Simulation summary

Within transition-state theory with Eckart tunneling on r²SCAN-D4//ωB97X-D3(BJ), gas-phase ligand exchange between NbF5 and GeH4 to form NbHF4 and GeH3F (remark: not checked against measurements) is found to have a log10 of the rate constant in cm³ molecule⁻¹ s⁻¹ (100 °C, high-pressure limit) of -27.5, a log10 of the rate constant in cm³ molecule⁻¹ s⁻¹ (200 °C, high-pressure limit) of -24.3, a log10 of the rate constant in cm³ molecule⁻¹ s⁻¹ (300 °C, high-pressure limit) of -22.3 and a log10 of the rate constant in cm³ molecule⁻¹ s⁻¹ (400 °C, high-pressure limit) of -20.8. the protolytic elimination of HCl from SiHCl3 + CH3CH2OH to form SiHCl2OCH2CH3 in the gas phase was studied in transition-state theory with Eckart tunneling on r²SCAN-D4//ωB97X-D3(BJ) (remark: the same calculation in ωB97M-V missed its lab check on rates; part of the path wasn't followed, so the barrier may be higher), where its log10 of the rate constant in cm³ molecule⁻¹ s⁻¹ (100 °C, high-pressure limit) equals -20.4, its log10 of the rate constant in cm³ molecule⁻¹ s⁻¹ (200 °C, high-pressure limit) equals -19.2, its log10 of the rate constant in cm³ molecule⁻¹ s⁻¹ (300 °C, high-pressure limit) equals -18.5 and its log10 of the rate constant in cm³ molecule⁻¹ s⁻¹ (400 °C, high-pressure limit) equals -17.9. Within transition-state theory with Eckart tunneling on ωB97M-V//ωB97X-D3(BJ), the gas-phase abstraction Ru(CH3)Cp(CO)2 + NH2 → Ru(CH2)Cp(CO)2 + NH3 (remark: not checked against measurements) is found to have a log10 of the rate constant in cm³ molecule⁻¹ s⁻¹ (100 °C, high-pressure limit) of -15.5, a log10 of the rate constant in cm³ molecule⁻¹ s⁻¹ (200 °C, high-pressure limit) of -15.1, a log10 of the rate constant in cm³ molecule⁻¹ s⁻¹ (300 °C, high-pressure limit) of -14.8 and a log10 of the rate constant in cm³ molecule⁻¹ s⁻¹ (400 °C, high-pressure limit) of -14.5. Within transition-state theory with Eckart tunneling on PW6B95-D3(BJ)//ωB97X-D3(BJ), the gas-phase ligand exchange Hf(N(CH3)2)3Cp + Al(CH3)3 → Hf(N(CH3)2)2(CH3)Cp + Al(N(CH3)2)(CH3)2 (remark: not checked against measurements; part of the path wasn't followed, so the barrier may be higher; overstated, as the saddle lies below the reactants) is found to have a log10 of the rate constant in cm³ molecule⁻¹ s⁻¹ (100 °C, high-pressure limit) of -13.5, a log10 of the rate constant in cm³ molecule⁻¹ s⁻¹ (200 °C, high-pressure limit) of -14.1, a log10 of the rate constant in cm³ molecule⁻¹ s⁻¹ (300 °C, high-pressure limit) of -14.4 and a log10 of the rate constant in cm³ molecule⁻¹ s⁻¹ (400 °C, high-pressure limit) of -14.6. Within transition-state theory with Eckart tunneling on PW6B95-D3(BJ)//ωB97X-D3(BJ), the gas-phase protolysis MoH2Cp2 + H2O2 → MoH(OOH)Cp2 + H2 (remark: the same calculation in ωB97M-V missed its lab check on rates) is found to have a log10 of the rate constant in cm³ molecule⁻¹ s⁻¹ (100 °C, high-pressure limit) of -40.0, a log10 of the rate constant in cm³ molecule⁻¹ s⁻¹ (200 °C, high-pressure limit) of -34.5, a log10 of the rate constant in cm³ molecule⁻¹ s⁻¹ (300 °C, high-pressure limit) of -30.8 and a log10 of the rate constant in cm³ molecule⁻¹ s⁻¹ (400 °C, high-pressure limit) of -28.1. the gas-phase ligand exchange InF3 + GeH4 → InHF2 + GeH3F was studied in transition-state theory with Eckart tunneling on ωB97M-V//ωB97X-D3(BJ) (remark: not checked against measurements), where its log10 of the rate constant in cm³ molecule⁻¹ s⁻¹ (100 °C, high-pressure limit) equals -14.6, its log10 of the rate constant in cm³ molecule⁻¹ s⁻¹ (200 °C, high-pressure limit) equals -14.1, its log10 of the rate constant in cm³ molecule⁻¹ s⁻¹ (300 °C, high-pressure limit) equals -13.8 and its log10 of the rate constant in cm³ molecule⁻¹ s⁻¹ (400 °C, high-pressure limit) equals -13.6. the protolytic elimination of HF from Rh(NH2)2F4 + NH3 to form Rh(NH2)3F3 in the gas phase was studied in transition-state theory with Eckart tunneling on PW6B95-D3(BJ)//ωB97X-D3(BJ) (remark: the same calculation in ωB97M-V missed its lab check on rates; needs a change of spin, so may be far slower), where its log10 of the rate constant in cm³ molecule⁻¹ s⁻¹ (100 °C, quartet path, high-pressure limit) equals -16.2, its log10 of the rate constant in cm³ molecule⁻¹ s⁻¹ (200 °C, quartet path, high-pressure limit) equals -15.4, its log10 of the rate constant in cm³ molecule⁻¹ s⁻¹ (300 °C, quartet path, high-pressure limit) equals -14.8 and its log10 of the rate constant in cm³ molecule⁻¹ s⁻¹ (400 °C, quartet path, high-pressure limit) equals -14.4. Within transition-state theory with Eckart tunneling on PBE0-D3(BJ)//ωB97X-D3(BJ), gas-phase ligand exchange between HfH(CH3O)3 and SiH4 to form HfH2(CH3O)2 and SiH3OCH3 (remark: not checked against measurements) is found to have a log10 of the rate constant in cm³ molecule⁻¹ s⁻¹ (100 °C, high-pressure limit) of -21.9, a log10 of the rate constant in cm³ molecule⁻¹ s⁻¹ (200 °C, high-pressure limit) of -19.0, a log10 of the rate constant in cm³ molecule⁻¹ s⁻¹ (300 °C, high-pressure limit) of -17.8 and a log10 of the rate constant in cm³ molecule⁻¹ s⁻¹ (400 °C, high-pressure limit) of -17.1. gas-phase ligand exchange between TaH(CH3)2Cl2 and SiH4 to form TaH2(CH3)Cl2 and SiH3CH3 was studied in transition-state theory with Eckart tunneling on PW6B95-D3(BJ)//ωB97X-D3(BJ) (remark: not checked against measurements), where its log10 of the rate constant in cm³ molecule⁻¹ s⁻¹ (100 °C, high-pressure limit) equals -26.5, its log10 of the rate constant in cm³ molecule⁻¹ s⁻¹ (200 °C, high-pressure limit) equals -24.0, its log10 of the rate constant in cm³ molecule⁻¹ s⁻¹ (300 °C, high-pressure limit) equals -22.3 and its log10 of the rate constant in cm³ molecule⁻¹ s⁻¹ (400 °C, high-pressure limit) equals -21.0. the gas-phase silylation Cu(hfac)(cod) + SiH4 → Cu(SiH3)(cod) + Hhfac (Hhfac: hexafluoroacetylacetone (enol), cod: 1,5-cyclooctadiene, hfac: hexafluoroacetylacetonate) was studied in transition-state theory with Eckart tunneling on PW6B95-D3(BJ)//ωB97X-D3(BJ) (remark: not checked against measurements), where its log10 of the rate constant in cm³ molecule⁻¹ s⁻¹ (100 °C, high-pressure limit) equals -30.5, its log10 of the rate constant in cm³ molecule⁻¹ s⁻¹ (200 °C, high-pressure limit) equals -26.9, its log10 of the rate constant in cm³ molecule⁻¹ s⁻¹ (300 °C, high-pressure limit) equals -24.5 and its log10 of the rate constant in cm³ molecule⁻¹ s⁻¹ (400 °C, high-pressure limit) equals -22.7. the gas-phase reaction of Pt(CH3)2 with PH3 giving the oxidative-addition product PtH(CH3)2(PH2) was studied in transition-state theory with Eckart tunneling on r²SCAN-D4//ωB97X-D3(BJ) (remark: the same calculation in ωB97M-V missed its lab check on rates; a lower saddle may exist; needs a change of spin, so may be far slower; may be far slower at low pressure; the pair may be trapped as a complex; a path in another spin may be far faster; strong spin-orbit coupling is left out), where its log10 of the rate constant in cm³ molecule⁻¹ s⁻¹ (100 °C, triplet path, high-pressure limit) equals -25.1, its log10 of the rate constant in cm³ molecule⁻¹ s⁻¹ (200 °C, triplet path, high-pressure limit) equals -22.3, its log10 of the rate constant in cm³ molecule⁻¹ s⁻¹ (300 °C, triplet path, high-pressure limit) equals -20.4 and its log10 of the rate constant in cm³ molecule⁻¹ s⁻¹ (400 °C, triplet path, high-pressure limit) equals -19.1. Within transition-state theory with Eckart tunneling on ωB97M-V//ωB97X-D3(BJ), the gas-phase oxygen transfer WCp2 + N2O → WOCp2 + N2 (remark: this method missed its lab check on rates; spin-contaminated; needs a change of spin, so may be far slower; strong spin-orbit coupling is left out; a far lower saddle may exist) is found to have a log10 of the rate constant in cm³ molecule⁻¹ s⁻¹ (100 °C, singlet path, high-pressure limit) of -20.8, a log10 of the rate constant in cm³ molecule⁻¹ s⁻¹ (200 °C, singlet path, high-pressure limit) of -19.3, a log10 of the rate constant in cm³ molecule⁻¹ s⁻¹ (300 °C, singlet path, high-pressure limit) of -18.3 and a log10 of the rate constant in cm³ molecule⁻¹ s⁻¹ (400 °C, singlet path, high-pressure limit) of -17.5.